DFT results

Formula  Space group  Theory  Maximum local spin moment [Bohr magnetons]
Bi2RuFeO6  C2/m  HSE03  4.139